Computed values

Q: What does HISS give for an O vacancy near the interface of SiO₂ on Si-strained Si₀.₅Ge₀.₅(001) (0.9 Å into the Si0.5Ge0.5 from interface 1, total charge 0, reaction: Si-Si + H2O → Si-OH + H-Si) (remark: one path at one site in one model; the bonds that change differ from those named; not checked against measurements)?
A: The back-reaction barrier, Eb,rev is 1.64 eV.

Task: estimate the HSE06-D3(BJ)//r²SCAN+rVV10 result for the etch step *InF + HF(g) → *InF-F + H (on 1 As) (HF splitting its H-F bond; once the site has reacted with 1 HF) on bare In0.5Ga0.5As(110) (1.46 nm² cell) (remark: not checked against measurements; a higher saddle may lie on the way; other bonds change too; the alloy is an ordered stand-in; the product isn't quite the equation's; the saddle covers only a later part of the step; the saddle covers only part of the step).
Answer: back-reaction barrier 0.51 eV

Task: estimate the ωB97M-V//r²SCAN+rVV10 result for the etch step Cl2(g) → Cl (on 1 Hf and 1 O) + Cl (on 1 Hf), with the surface's Hf-O parted (Cl2 breaking its Cl-Cl bond) on bare (1̄11) surface of monoclinic HfO₂ (surface unit cell of 1.31 nm²) (remark: not checked against measurements; a higher saddle may lie on the way; the saddle covers only a later part of the step; the saddle covers only part of the step).
Answer: transition-state energy relative to the final state, ETS − EFS 0.57 eV

Task: estimate the RPBE//r²SCAN+rVV10 result for the etch step *RuO3 + *O → RuO4(g) (the Ru is an adatom, and takes O from the terrace) on Ru(0001) with 1.0 O per nm² on its terrace (1.01 nm² cell) (remark: not checked against measurements; a higher saddle may lie on the way; a structure isn't fully relaxed; its electronic state is in doubt; the saddle may be that of another motion).
Answer: activation energy of the reverse reaction, measured from the adsorbed products 0.00 eV

Task: estimate the HSE06-D3(BJ)//r²SCAN+rVV10 result for the etch step (*C)SiF3 + HF(g) + H2O(g) → *CH + H2O(g) + SiF4(g) (HF breaking the last Si-C back bond, with H2O as the proton's relay; once the site has reacted with 2 HF) on 4H-SiC(0001) surface with each topmost Si atom terminated by one H atom (0.98 nm² supercell) (remark: r2SCAN+rVV10 missed its lab check on barriers; a barrierless path may exist; a higher saddle may lie on the way; a lower path may exist; may include the relief of strain in an etched pit; on the hexagonally stacked one of this polytype's two terraces; the saddle covers only a later part of the step; the saddle covers only part of the step).
Answer: activation energy of the reverse reaction starting from the adsorbed products 4.33 eV

Task: estimate the r2SCAN meta-GGA result for a near-interface Si dangling bond with three O neighbours in SiO₂/Si(001) (model 4) (3.3 Å into the amorphous SiO2 from interface 1, total charge 0, reaction: Si• + H2O → Si-OH + H) (remark: one path at one site in one model; the bonds that change differ from those named; a higher saddle may be missing; only one step of a longer route, starting from an intermediate; not checked against measurements).
Answer: back-reaction barrier, Eb,rev 0.60 eV

Task: estimate the r2SCAN meta-GGA result for a pristine Si–O bond near the a-SiO₂/a-InGaZnO₄ interface (structural model 2) (0.8 Å into the amorphous SiO2 from interface 2, total charge 0, reaction: Si-O + H2 → Si-H + H-O) (remark: one path at one site in one model; the climb out of an intermediate well exceeds this barrier; more than one step, with one saddle converged; not checked against measurements).
Answer: back-reaction barrier, Eb,rev 0.24 eV

Task: estimate the rev-vdW-DF2//r²SCAN+rVV10 result for the reaction MoCl4* → MoCl3* + Cl* (further dissociation; following MoCl5 → MoCl4* + Cl*; the grafted Mo is bonded to four Ta of the surface) on bare Ta(110) facet (surface cell area 1.23 nm²) (remark: not checked against measurements; a lower path may exist; other bonds change too; the starting surface has a lower form).
Answer: reverse barrier height Eb,rev 0.46 eV

Q: What does ωB97M-V//r²SCAN+rVV10 give for the reaction Hf(NEtMe)4 → Hf(NEtMe)3* + NEtMe* (dissociative adsorption) on bare α-quartz SiO2(0001), closed by siloxane bridges (surface cell area 1.44 nm²) (remark: r2SCAN+rVV10 missed its lab check on barriers; another bond may react more easily; may be largely strain)?
A: The reverse barrier height Eb,rev is 0.02 eV.

Task: estimate the HISS result for a three-coordinate Ge site (all three neighbors Si) close to the interface in SiO₂-covered unstrained Si₀.₇₅Ge₀.₂₅(001) (0.5 Å into the Si0.75Ge0.25 from interface 2, total charge +1, reaction: Ge-H + H in a bond of the channel → bare Ge + H2) (remark: one path at one site in one model; may include a change elsewhere in the stack; the same calculation in HSE06 missed its lab check).
Answer: back-reaction barrier, Eb,rev 0.81 eV

Q: What does r²SCAN+rVV10 give for a Si dangling bond (backed by two Si and one O) near the interface of Al2O3 on Si(001) (0.6 Å into the Si from interface 1, the upper (001) face of Si against Al2O3, total charge 0, reaction: Si• + H2S → Si-SH + H) (remark: one path at one site in one model; the bonds that change differ from those named; the released atom ends up bonded, not free; only one step of a longer route, starting from an intermediate; not checked against measurements)?
A: The back-reaction barrier, Eb,rev is 0.24 eV.

Q: What does r2SCAN meta-GGA give for an O vacancy near the interface of amorphous SiO2 on β-Ga2O3(-201) (5.1 Å into the amorphous SiO2 from interface 1, total charge 0, reaction: Si-Si + H2O → Si-OH + H-Si) (remark: one path at one site in one model; an end point may not be fully relaxed; the path dips below its end; not checked against measurements)?
A: The back-reaction barrier, Eb,rev is 2.60 eV and the energy of reaction (final minus initial state) is -1.36 eV.